DFT results

WC run on tetragonal IrPdGe(100) surface (No. 129), 5.8 Å film finished: electronic density of states near the Fermi level (within about 0.2 eV) = 0.751 states/eV per atom